TaWRuNi5 (space group Amm2, no. 38) by HSE06 → N(E) within ~0.2 eV of E_F 0.330 states/eV per atom